Computed values

TASK gives an O vacancy with added NH near the interface of amorphous Al2O3 on amorphous SiO2 (1.2 Å into the amorphous Al2O3 from interface 1) (remark: one site in one model; a metastable level in HSE06; the glass itself may hold the carrier; the passivant doesn't stay bonded at the defect; the same calculation in HSE06 missed its lab check) a transition level above valence band of amorphous Al2O3 (+2/+1) of 0.45 eV and a transition level above valence band of amorphous Al2O3 (+1/0) of 0.32 eV. PW6B95-D3(BJ)//ωB97X-D3(BJ) gives the gas-phase silylation MoH2Cp2 + SiHCl3 → MoH(SiCl3)Cp2 + H2 (remark: not checked against measurements) a reaction enthalpy at 298 K of -84.0 kJ/mol.